Calculated properties

Within ωB97X-D3(BJ), gaseous Zn(tBu)2 (name: bis(tert-butyl)zinc) is found to have a Zn(center)–C(ligand) distance of 1.973 angstrom and an angle C-Zn-C of 180 deg.
Within r²SCAN+rVV10, Gd/Nb co-substituted Hf0.5Zr0.5O2 (monoclinic, P21/c) with cation fractions of 12.5% and 12.5%, respectively (0 GPa, Hf12Zr12Gd4Nb4O64 quasirandom supercell, single configuration) (remark: not checked against measurements; 4f levels left out) is found to have a calculated E_gap (counting any defect levels) of 3.32 eV.
Cl on P's site in zinc-blende InP (F-43m) (charge +2) was studied in r2SCAN meta-GGA (remark: such values missed their lab check, which had only other elements; one k-point can split like atoms by about 0.3 eV), where its In 3d ΔBE (initial state, defective minus perfect crystal, 4-atom average at 2.9 Å from the defect center) equals 1.10 eV and its P 2p ΔBE (initial state, defective minus perfect crystal, 11-atom average at 4.2 Å from the defect center) equals 0.56 eV.
Within r²SCAN-D4/SMD//B3LYP-D4 with no outer waters, the aqueous equilibrium [WO3(OH)]⁻ + C6H6O2 ⇌ [WO2(C6H4O2)(OH)(H2O)]⁻ (ligand, in any protonation state: catecholate) (remark: not checked against measurements, and ωB97M-V/SMD's mean absolute error on binding constants is 8.1 log units) is found to have a log K at 25 °C of 5.1.
MoCl5 adsorbed on a full inhibitor layer of isopropanol (bound by iPrOH → C3H7O* + ½ H2; 3.9 per nm²), less one molecule per cell, on bare Mo(110) surface (lateral cell area: 1.54 nm²) was studied in transition-state theory on rev-vdW-DF2//r²SCAN+rVV10 (remark: not checked against measurements; the inhibitors move aside, over an unknown barrier; with estimated vibrations), where its Arrhenius E_a for molecular desorption at 400 °C equals 4.84 eV, its log10(k_des/s⁻¹) for molecular desorption at 250 °C equals -28.6, its log10(k_des/s⁻¹) for molecular desorption at 400 °C equals -18.2 and its log10(k_des/s⁻¹) for molecular desorption at 550 °C equals -11.6.
An O atom (bonded to 2 Ga and 2 Zn at 1.82 to 2.20 Å) in amorphous InGaZnO4 of low density (5.24 g/cm³) (defect-free, quenched sample 8) was studied in LAK on r²SCAN geometries (remark: such values missed their lab check; a learned potential made the glass), where its NQCC C_Q for ¹⁷O equals -2.76 MHz.
Within RPBE//rev-vdW-DF2, the elementary step RuH2(PF3)4* + H* → RuH(PF3)4* + H2* on Ru(0001) (remark: an adsorbed state has a lower form, perhaps behind a barrier; only an estimate, as no saddle converged) is found to have an activation barrier from reactants adsorbed at infinite separation of 0.59 eV.
the reactant complex of the gas-phase ligand exchange Cu(iPr-amd) + BH3 → CuH + BH2N(C(CH3)(NCH(CH3)2))(CH(CH3)2) (singlet; iPr-amd: N,N'-diisopropylacetamidinate) was studied in PBE0-D3(BJ)//ωB97X-D3(BJ) (remark: not checked against measurements), where its relative enthalpy ΔH at 298 K (isolated reactants taken as zero) equals -132.5 kJ/mol.